Simulation summary

compound & space group & method & result \\
\hline
cubic Hf$_3$ZrCN$_3$ & Pm-3m, cubic & r²SCAN & field gradient Vzz (N) -0.30 ×10²¹ V/m²; field gradient's asymmetry (N) 0.00; quadrupole coupling size (N) 0.148 MHz; highest NQR line (N) 0.111 MHz \\
NaLiTcF6 & P-31c & r²SCAN & field gradient Vzz (Na) -0.17 ×10²¹ V/m²; field gradient's asymmetry (Na) 0.00; quadrupole coupling size (Na) 0.428 MHz; highest NQR line (Na) 0.214 MHz; field gradient Vzz (Li) -0.029 ×10²¹ V/m²; field gradient's asymmetry (Li) 0.00 \\
Ba5RhI5 & C2/m & r²SCAN+rVV10 & field gradient Vzz (Rh) -30.8 ×10²¹ V/m²; field gradient's asymmetry (Rh) 0.02 \\
NaCePo2 & R-3m & r²SCAN+rVV10 & field gradient Vzz (Na) -0.016 ×10²¹ V/m²; field gradient's asymmetry (Na) 0.03; quadrupole coupling size (Na) 0.040 MHz; highest NQR line (Na) 0.020 MHz; field gradient Vzz (Po) 0.17 ×10²¹ V/m²; field gradient's asymmetry (Po) 0.47 \\
orthorhombic Ti$_2$Ir$_5$Pt & Pbam, orthorhombic & r²SCAN & field gradient Vzz (Ti) -0.16 ×10²¹ V/m²; field gradient's asymmetry (Ti) 0.96; quadrupole coupling size (Ti) 0.978 MHz; highest NQR line (Ti) 0.189 MHz \\
MgPdCm2O6 & P21/c & r²SCAN & field gradient Vzz (Mg) -0.28 ×10²¹ V/m²; field gradient's asymmetry (Mg) 0.75; quadrupole coupling size (Mg) 1.37 MHz; highest NQR line (Mg) 0.377 MHz \\
rhombohedral Ba$_2$AuAl & R3m, rhombohedral & r²SCAN+rVV10 & field gradient Vzz (Al) 1.62 ×10²¹ V/m²; field gradient's asymmetry (Al) 0.00; quadrupole coupling size (Al) 5.75 MHz; highest NQR line (Al) 1.73 MHz \\
orthorhombic RbTlCu$_2$Br$_4$ & I222, orthorhombic & r²SCAN+rVV10 & field gradient Vzz (Rb) 2.35 ×10²¹ V/m²; field gradient's asymmetry (Rb) 0.67; quadrupole coupling size (Rb) 7.60 MHz; highest NQR line (Rb) 4.07 MHz; field gradient Vzz (Tl) -4.66 ×10²¹ V/m²; field gradient's asymmetry (Tl) 0.16 \\
triclinic (NH$_4$)$_2$Si(NH$_3$)S$_3$·2NH$_3$ & P-1, triclinic & r²SCAN+rVV10 & field gradient Vzz (Si) 4.14 ×10²¹ V/m²; field gradient's asymmetry (Si) 0.37 \\
Sc5As2P2 & Cmce & r²SCAN & field gradient Vzz (As) -3.96 ×10²¹ V/m²; field gradient's asymmetry (As) 0.57; quadrupole coupling size (As) 29.8 MHz; highest NQR line (As) 15.7 MHz; field gradient Vzz (P) 1.03 ×10²¹ V/m²; field gradient's asymmetry (P) 0.10 \\
hexagonal Y$_4$ZnC$_2$S & P-6m2, hexagonal & r²SCAN & field gradient Vzz (Zn) -4.76 ×10²¹ V/m²; field gradient's asymmetry (Zn) 0.00; quadrupole coupling size (Zn) 14.0 MHz; highest NQR line (Zn) 4.21 MHz; field gradient Vzz (C) 0.43 ×10²¹ V/m²; field gradient's asymmetry (C) 0.00 \\
tetragonal LaCuGa$_3$ & I-4m2, tetragonal & r²SCAN & field gradient Vzz (La) 4.52 ×10²¹ V/m²; field gradient's asymmetry (La) 0.00; quadrupole coupling size (La) 22.5 MHz; highest NQR line (La) 4.83 MHz; field gradient Vzz (Cu) -3.00 ×10²¹ V/m²; field gradient's asymmetry (Cu) 0.00 \\
orthorhombic PtCuSi & Pnma, orthorhombic & r²SCAN & field gradient Vzz (Cu) -3.19 ×10²¹ V/m²; field gradient's asymmetry (Cu) 0.52; quadrupole coupling size (Cu) 17.0 MHz; highest NQR line (Cu) 8.85 MHz; field gradient Vzz (Si) 4.85 ×10²¹ V/m²; field gradient's asymmetry (Si) 0.48 \\
monoclinic CuMgScS$_3$ & P2$_1$/m, monoclinic & r²SCAN & field gradient Vzz (Cu) 2.77 ×10²¹ V/m²; field gradient's asymmetry (Cu) 0.10; quadrupole coupling size (Cu) 14.7 MHz; highest NQR line (Cu) 7.37 MHz; field gradient Vzz (Mg) 0.83 ×10²¹ V/m²; field gradient's asymmetry (Mg) 0.60 \\
orthorhombic NaFe(PO$_4$)F & Pbcn, orthorhombic & r²SCAN+U & field gradient Vzz (P) -3.81 ×10²¹ V/m²; field gradient's asymmetry (P) 0.31 \\
monoclinic Y$_2$Ru$_2$Si & C2/c, monoclinic & r²SCAN & field gradient Vzz (Y) 9.69 ×10²¹ V/m²; field gradient's asymmetry (Y) 0.93; field gradient Vzz (Ru) -13.3 ×10²¹ V/m²; field gradient's asymmetry (Ru) 0.53; quadrupole coupling size (Ru) 148 MHz; highest NQR line (Ru) 42.4 MHz \\